1. added Mo atom in a-GeSe, defect charge +2, energetically preferred site of each cell, arithmetic mean over cells: r²SCAN (remark: a learned potential made the glass) QB(Mo) 0.92 e, net spin moment 0.0 μB
2. pristine Ir(111), ordered monolayer of C6H6O (R-OH → RO* + ½ H2, R = phenyl): BEEF-vdW on rev-vdW-DF2 geometries (remark: this kind of calculation missed its lab check; at one density or more, a ring has leant over, and binds through its carbons) surface coverage that minimizes the energy per molecule (out of 3.93, 4.49 and 5.24) 3.93 molecules/nm²